Simulation summary

| compound | space group | theory | remark | formation energy from the elements [eV/atom] |
|---|---|---|---|---|
| SSe$_3$SnW | Pmn2$_1$, No. 31 | r2SCAN+rVV10 | - | -0.29 |
| Ta4InC2P | P-6m2 | MS-B86bl | - | -0.57 |
| RuPtAgAl | F-43m | BLYP | - | -0.20 |
| Al$_7$AsP$_4$Sb$_2$ | P1, No. 1 | BEEF-vdW | - | -0.45 |
| HgCd3Se4 | P-43m | r2SCAN-L | - | -0.57 |
| monoclinic Rb2KTlBr4 | No. 10 | r²SCAN | - | -1.82 |
| Co$_3$NPd | Pm$\bar{3}$m, No. 221 | PET-OMat-S (machine-learned potential) | - | -0.03 |
| ZrHfNiSi3 | Amm2 | MS-B86bl | - | -0.47 |
| Cl$_6$Cu$_2$Te | R$\bar{3}$, No. 148 | PET-MAD-S 1.6+D3(BJ) (machine-learned potential) | - | -0.67 |
| CuGaS$_4$Zn$_2$ | I$\bar{4}$2m, No. 121 | r²SCAN | - | -0.86 |
| Mo$_5$NbW$_2$ | I4/mmm, No. 139 | LDA | doubtful: it includes the strain energy of another functional's geometry | -0.04 |
| Ba3SrGe2Se8 | Pm | LDA | doubtful: it includes the strain energy of another functional's geometry | -1.34 |
| BaSr2Al3Sn3H3 | R3 | r²SCAN | - | -0.57 |
| PtRuScZr | F$\bar{4}$3m, No. 216 | PBEsol | - | -0.83 |
| Cs3RbTe4 | Pm | r²SCAN | - | -1.07 |
| Al$_4$GaN$_5$ | Imm2, No. 44 | r²SCAN | - | -1.47 |